crystal  symmetry  system  method  remark  result
orthorhombic HfO2  #29  Ti-vacancy pair (TiHf–VO), charge +1, spin 1/2, on the O site with 4 Hf at a mean 2.18 Å, about C1 symmetry, nucleus: O with 3 Hf at 2.09 to 2.32 Å and 1 Ti at 2.23 Å, 2.23 Å from the atom with the most spin  PBEsol on HSE06 geometries  the electron may be partly the host's own  isotropic hyperfine parameter a for ¹⁷O -3.39 MHz; electron–nuclear dipolar coupling constant T for ¹⁷O (A∥ = A_iso + 2T) -2.28 MHz; eQV_zz/h at the ¹⁷O nucleus 1.00 MHz; site spin magnetisation (Voronoi-cell integration) 0.029 electrons
wurtzite AlN  P63mc  Si on Al's site next to a vacancy of Al, net spin 3 μB at charge +1 and 2 μB at charge 0  HISS  the spin is unsure; such values missed their lab check  emission linewidth at 0 K for electron capture by the +1 charge state 0.51 eV; emission FWHM at 0 K for hole capture in charge state 0 0.60 eV
amorphous Ta24Ti36N40  -  melt-quenched  r2SCAN on PBEsol geometries  a learned potential made the glass  density of states at the Fermi energy N(E_F) 0.46 states/(eV atom)
rhombohedral Sb2Te3  #166  substitutional Pt on the Sb site (PtSb)  HSE06  -  d_min(Pt–Te), q = +1 2.70 Å; distance of the Pt atom from the lattice site, charge +1 0.34 Å; d_min(Pt–Te), q = -1 2.65 Å; distance of the Pt atom from the lattice site, charge -1 0.26 Å
Nb2N  P-31m  dissolved La, rich limits set by the pure elements or spontaneous vacancies, ignoring other compounds  optB86b-vdW on r2SCAN geometries  the same calculation in r2SCAN missed its lab check  Nb-rich equilibrium activation enthalpy of diffusion via V_Nb, with its most stable site as the zero of energy 5.82 eV; equilibrium E_a for Nb-vacancy-assisted diffusion from the ground-state site, N-rich 4.25 eV
adsorbed SiH2N(CH3)2 on Co/Si-terminated CoSi2(110)  -  -  RPBE//rev-vdW-DF2  the same calculation in rev-vdW-DF2 missed its lab check  E_f (vs. CH4(g), NH3(g), SiH4(g), H2(g)) 1.76 eV
Co growth on Co(0001) by thermal ALD with alternating pulses of Co(acac)2 and Al(CH3)3  -  doses: 10 Pa for 2 s then 100 Pa for 10 s, with 5 s purges, acac: acetylacetonate  a mean-field microkinetic model on RPBE//rev-vdW-DF2 (worse than guessing on published processes)  this model missed its lab check; the model has no sink for the precursor's carbon, so any that stays limits growth; saturation is unsure, as dense layers rebuild the surface; no growth of Co, with solid C favoured; that may be false, as this functional puts deposition too far uphill  net areal density of Co atoms added per cycle at 100 °C 0.00 atoms/nm²; net areal density of Co atoms added per cycle at 200 °C 0.00 atoms/nm²
In-Ga-Zn oxide (amorphous, 1:4:1 metal atomic ratio)  -  O atom (of a hydroxyl; neighbours Ga at 2.08 Å (which has 5 O), In at 2.18 Å (5 O), In at 2.38 Å (6 O); H at 0.989 Å; 0.99 Å from the defect) at interstitial H (charge +1; as a hydroxyl; nearest metals Ga at 2.4 Å, Zn at 2.5 Å, In at 2.6 Å, In at 2.8 Å and Zn at 3.4 Å), convolved with a 1 eV broadening function, energies calibrated on the observed peak of ZnO  LAK with a full core hole on r2SCAN geometries  such values missed their lab check; a learned potential made the glass  O K-edge absorption onset at a cross section of 0.25 Mb 533.84 eV; O K-edge absorption centroid position in the 528–548 eV window 539.29 eV; position of the 1st of 2 absorption peaks at the O K edge 536.3 eV; absorption peak position E_peak at the O K edge (peak 2 of 2) 539.6 eV
As dangling bond (backed by one Al, one Ga and one In) with added S near the interface of Al2O3 on As-terminated In0.5Ga0.5As(001)  -  0.8 Å deep in In0.5Ga0.5As, measured from interface 2, its As-terminated (001) bottom face adjoining Al2O3  r2SCAN  one site in one model; shallow levels aren't counted; a lower structure may be missing; the passivant also bonds to other atoms; a nearby site is lower; a lower state of another sort isn't counted  preferred charge state in the p-type limit (Fermi level at the In0.5Ga0.5As VBM) 0.00 e; most stable defect charge when the Fermi energy is at the bottom of the In0.5Ga0.5As conduction band -1 e
N-doped ZnTe (F-43m, 2.8×10²⁰ cm⁻³, 1.56% of Te sites substituted)  -  periodic impurity array (q = 0), undoped r2SCAN+rVV10 latt. params., w/o SOC  TASK on r2SCAN geometries  not checked against measurements  hole Fermi energy measured down from the top of the valence band 0.097 eV
HfO2, tetragonal, S.G. P42/nmc, cation sites 6.25% Sc and 6.25% V  -  fully relaxed, single Hf28Sc2V2O64 SQS  r2SCAN+rVV10  this method missed its lab check; the tetragonal cell is distorted, and is tetragonal only on average; the cell is held, and may deform if free  mean static k value at fixed strain 50.0; smallest principal static relative permittivity, strain-clamped 21.3; intermediate principal value of the clamped static dielectric tensor 42.0; largest eigenvalue of the static dielectric tensor at fixed strain 86.6
isolated In atom adsorbed on bare α-SiO2(0001) terminated by Si–O–Si siloxane bridges  -  -  r2SCAN+rVV10  this method missed its lab check on barriers; the search for paths was incomplete; a saddle lies slightly off the traced path  lowest-barrier direction's hop activation energy 0.070 eV